Calculations on BaFe2O4 (Cmc21) with HSE yield a calculated minimum direct band gap of 4.69 eV, a density ρ of 4.76 g/cm³ and a decomposition energy (negative if stable) of -46 meV per atom. Experimentally, it has a density of 4.806 g/cm³ (orthorhombic, X-ray density, XRD Rietveld refinement).
With r²SCAN, we obtain for Mn2B3 (Cmcm) a calculated band gap of 0.00 eV.
With r²SCAN, we obtain for a (10-10) slab of Hf5CuBi3 (P63/mcm) a WF of 4.06 eV.
With r²SCAN+rVV10, we obtain for La3PN5 (P3m1) a B0 of 115 GPa.
Calculations on V2FeB2 (P4/mbm) with r²SCAN yield a density ρ of 6.36 g/cm³, a decomposition energy (negative if stable) of 49 meV per atom, a cohesive energy (E_coh) of 5.94 eV/atom and a DOS(EF) of 0.40 per eV per atom.
Calculations on a (011) slab of γ-LiIO3 with r²SCAN yield a specific surface energy of 0.34 J/m².
With r²SCAN+rVV10, we obtain for NaC3H10P2O7N·H2O (P-1) a magnetic moment of 0.00 Bohr magnetons per atom.
With r²SCAN, we obtain for V3W2 (P42/mnm) a density ρ of 11.92 g/cm³, a decomposition energy (negative if stable) of 71 meV per atom, a cohesive energy (E_coh) of 5.99 eV/atom and a DOS(EF) of 0.79 per eV per atom.
With r²SCAN+rVV10, we obtain for a (321) slab of TlGaTe2 (I4/mcm) a specific surface energy of 0.37 J/m².
With HSE, we obtain for CdZn7Se8 (F-43m) a Young's modulus E of 69.8 GPa, a shear modulus of elasticity of 27 GPa and a bulk modulus B of 60 GPa.
Calculations on a (111) slab of ordered Hf0.5Ti0.5O2 (P21212) with r²SCAN yield a specific surface energy of 1.24 J/m².
With HSE, we obtain for CuCd2GaTe4 (I-42m) a formation enthalpy of -0.49 eV/atom.